Computed values

Zr6Ni16Ge7 (space group Fm-3m) by r2SCAN → average volume of zirconium atoms by Bader partitioning 14.5 Å3, average volume of nickel atoms by Bader partitioning 12.6 Å3, average volume of germanium atoms by Bader partitioning 14.1 Å3
trigonal La6CoSn2S14 (space group P3, #143) by r2SCAN → average volume of lanthanum atoms by Bader partitioning 20.8 Å3, average volume of cobalt atoms by Bader partitioning 11.7 Å3, average volume of tin atoms by Bader partitioning 16.8 Å3, average volume of sulfur atoms by Bader partitioning 27.8 Å3
monoclinic AgPbSbS3 (space group P2_1/c, #14) by r2SCAN → average volume of silver atoms by Bader partitioning 21.2 Å3, average volume of lead atoms by Bader partitioning 24.4 Å3, average volume of antimony atoms by Bader partitioning 22.3 Å3, average volume of sulfur atoms by Bader partitioning 25.9 Å3
Y3InO (space group C2/c) by r2SCAN → average volume of yttrium atoms by Bader partitioning 21.1 Å3, average volume of indium atoms by Bader partitioning 43.0 Å3, average volume of oxygen atoms by Bader partitioning 14.0 Å3
Pd8InSn2 (space group C2/m) by r2SCAN → average volume of palladium atoms by Bader partitioning 16.7 Å3, average volume of indium atoms by Bader partitioning 15.3 Å3, average volume of tin atoms by Bader partitioning 15.7 Å3
Pt3CuSn (space group C2/c) by r2SCAN → average volume of platinum atoms by Bader partitioning 17.8 Å3, average volume of copper atoms by Bader partitioning 10.8 Å3, average volume of tin atoms by Bader partitioning 13.7 Å3
tetragonal Ba2MgRh4Sn3 (space group P-4m2, #115) by r2SCAN → average volume of barium atoms by Bader partitioning 25.3 Å3, average volume of magnesium atoms by Bader partitioning 7.0 Å3, average volume of rhodium atoms by Bader partitioning 25.6 Å3, average volume of tin atoms by Bader partitioning 23.1 Å3
tetragonal HfPtAu (space group P4/mmm, #123) by r2SCAN → average volume of hafnium atoms by Bader partitioning 12.3 Å3, average volume of platinum atoms by Bader partitioning 20.5 Å3, average volume of gold atoms by Bader partitioning 20.2 Å3
monoclinic Co2RuTa4Se12 (space group C2/m, #12) by r2SCAN+rVV10 → average volume of cobalt atoms by Bader partitioning 11.0 Å3, average volume of ruthenium atoms by Bader partitioning 18.1 Å3, average volume of tantalum atoms by Bader partitioning 13.0 Å3, average volume of selenium atoms by Bader partitioning 25.8 Å3
Ca2IrAu3Ga4 (space group P-4m2) by r2SCAN → average volume of calcium atoms by Bader partitioning 13.8 Å3, average volume of iridium atoms by Bader partitioning 23.7 Å3, average volume of gold atoms by Bader partitioning 26.1 Å3, average volume of gallium atoms by Bader partitioning 15.9 Å3
monoclinic In5Bi2 (space group C2/m, #12) by r2SCAN+rVV10 → average volume of indium atoms by Bader partitioning 27.1 Å3, average volume of bismuth atoms by Bader partitioning 34.5 Å3
monoclinic Sr2GeP2 (space group P2_1/c, #14) by r2SCAN+rVV10 → average volume of strontium atoms by Bader partitioning 19.5 Å3, average volume of germanium atoms by Bader partitioning 21.0 Å3, average volume of phosphorus atoms by Bader partitioning 34.3 Å3
cubic K8SnP4 (space group Fd-3m, #227) by r2SCAN+rVV10 → average volume of potassium atoms by Bader partitioning 23.7 Å3, average volume of tin atoms by Bader partitioning 21.3 Å3, average volume of phosphorus atoms by Bader partitioning 46.1 Å3
monoclinic EuCu(CO3)2 (space group C2/c, #15) by r2SCAN+U → average volume of europium atoms by Bader partitioning 15.7 Å3, average volume of copper atoms by Bader partitioning 12.8 Å3, average volume of carbon atoms by Bader partitioning 3.0 Å3, average volume of oxygen atoms by Bader partitioning 13.0 Å3
alpha-Cu2As2O7 by r2SCAN → average volume of copper atoms by Bader partitioning 10.4 Å3, average volume of arsenic atoms by Bader partitioning 7.7 Å3, average volume of oxygen atoms by Bader partitioning 14.6 Å3
tetragonal Co2TaAl (space group P4/mmm, #123) by r2SCAN → average volume of cobalt atoms by Bader partitioning 15.9 Å3, average volume of tantalum atoms by Bader partitioning 13.6 Å3, average volume of aluminum atoms by Bader partitioning 7.4 Å3
monoclinic PdIBr (space group P2_1/c, #14) by r2SCAN+rVV10 → average volume of palladium atoms by Bader partitioning 18.5 Å3, average volume of iodine atoms by Bader partitioning 36.4 Å3, average volume of bromine atoms by Bader partitioning 31.5 Å3
C3F4 (space group Pbcn) by r2SCAN+rVV10 → average volume of carbon atoms by Bader partitioning 7.5 Å3, average volume of fluorine atoms by Bader partitioning 14.2 Å3
CsTlCdF6 (space group Imma) by r2SCAN → average volume of cesium atoms by Bader partitioning 42.0 Å3, average volume of thallium atoms by Bader partitioning 15.2 Å3, average volume of cadmium atoms by Bader partitioning 14.5 Å3, average volume of fluorine atoms by Bader partitioning 17.3 Å3
Ba8NiAgAu2 (space group P2/m) by r2SCAN → average volume of barium atoms by Bader partitioning 45.2 Å3, average volume of nickel atoms by Bader partitioning 46.3 Å3, average volume of silver atoms by Bader partitioning 57.2 Å3, average volume of gold atoms by Bader partitioning 55.4 Å3
cubic La3SiBr3 (space group I4_132, #214) by r2SCAN+rVV10 → average volume of lanthanum atoms by Bader partitioning 24.7 Å3, average volume of silicon atoms by Bader partitioning 34.8 Å3, average volume of bromine atoms by Bader partitioning 38.1 Å3
orthorhombic In2WO6 (space group P2_12_12_1, #19) by r2SCAN → average volume of indium atoms by Bader partitioning 11.7 Å3, average volume of tungsten atoms by Bader partitioning 8.5 Å3, average volume of oxygen atoms by Bader partitioning 13.2 Å3
MnNiRuSi (space group F-43m) by r2SCAN → average volume of manganese atoms by Bader partitioning 9.6 Å3, average volume of nickel atoms by Bader partitioning 11.5 Å3, average volume of ruthenium atoms by Bader partitioning 16.3 Å3, average volume of silicon atoms by Bader partitioning 11.8 Å3
HfNiP2 (space group P4/nmm) by r2SCAN → average volume of hafnium atoms by Bader partitioning 12.4 Å3, average volume of nickel atoms by Bader partitioning 10.4 Å3, average volume of phosphorus atoms by Bader partitioning 16.9 Å3
Al2Te2IBr (space group Cm) by r2SCAN+rVV10 → average volume of aluminum atoms by Bader partitioning 7.6 Å3, average volume of tellurium atoms by Bader partitioning 51.2 Å3, average volume of iodine atoms by Bader partitioning 51.2 Å3, average volume of bromine atoms by Bader partitioning 43.9 Å3
AgSnIrS3 (space group Cmcm) by r2SCAN → average volume of silver atoms by Bader partitioning 24.9 Å3, average volume of tin atoms by Bader partitioning 21.4 Å3, average volume of iridium atoms by Bader partitioning 16.0 Å3, average volume of sulfur atoms by Bader partitioning 21.4 Å3
Sc2Mn3RhSi4 (space group P-4m2) by r2SCAN → average volume of scandium atoms by Bader partitioning 11.2 Å3, average volume of manganese atoms by Bader partitioning 12.6 Å3, average volume of rhodium atoms by Bader partitioning 19.4 Å3, average volume of silicon atoms by Bader partitioning 17.5 Å3
tetragonal NbVCrRu (space group P4mm, #99) by r2SCAN → average volume of niobium atoms by Bader partitioning 14.0 Å3, average volume of vanadium atoms by Bader partitioning 10.6 Å3, average volume of chromium atoms by Bader partitioning 13.3 Å3, average volume of ruthenium atoms by Bader partitioning 18.3 Å3
trigonal NaMnMoF6 (space group P-31c, #163) by r2SCAN+U → average volume of sodium atoms by Bader partitioning 8.5 Å3, average volume of manganese atoms by Bader partitioning 10.4 Å3, average volume of molybdenum atoms by Bader partitioning 13.3 Å3, average volume of fluorine atoms by Bader partitioning 15.4 Å3
tetragonal FeGaAl (space group I4mm, #107) by r2SCAN → average volume of iron atoms by Bader partitioning 16.3 Å3, average volume of gallium atoms by Bader partitioning 15.4 Å3, average volume of aluminum atoms by Bader partitioning 7.1 Å3
tetragonal Sc3Au2Ga (space group P4/mmm, #123) by r2SCAN → average volume of scandium atoms by Bader partitioning 11.4 Å3, average volume of gold atoms by Bader partitioning 27.9 Å3, average volume of gallium atoms by Bader partitioning 25.0 Å3
tetragonal Er5Au2Sb (space group I4/mcm, #140) by r2SCAN → average volume of erbium atoms by Bader partitioning 19.1 Å3, average volume of gold atoms by Bader partitioning 32.8 Å3, average volume of antimony atoms by Bader partitioning 40.7 Å3